First-principles data

r2SCAN+rVV10 gives a Ge dangling bond (backed by three Ge) near the interface of GeO2 on Ge(001) (model 2) (0.2 Å into the Ge from interface 2, total charge 0, reaction: Ge• + H2 → Ge-H + H) (remark: one path at one site in one model; not checked against measurements) a reaction energy at infinite separation of reactants and products of 1.61 eV.
r2SCAN+rVV10 predicts that a Si₂Ge≡Si• centre near the interface of SiO2 on Si0.75Ge0.25(110) pseudomorphically strained to Si (0.8 Å into the Si0.75Ge0.25 from interface 2, total charge 0, reaction: Si• + HF → Si-F + H) (remark: one path at one site in one model; not checked against measurements) has a reaction energy at infinite separation of reactants and products of 0.41 eV.